HSE06 run on Zn4SeS3 (space group P-43m), Hf on Zn's site, an ordered alloy finished: distance from the Hf atom to its nearest neighbour, S (charge +2) = 2.40 Å, displacement of the Hf atom from the lattice site (charge +2) = 0.03 Å, distance from the Hf atom to its nearest neighbour, S (charge +1) = 2.46 Å, displacement of the Hf atom from the lattice site (charge +1) = 0.07 Å, distance from the Hf atom to its nearest neighbour, S (charge 0) = 2.42 Å, displacement of the Hf atom from the lattice site (charge 0) = 0.41 Å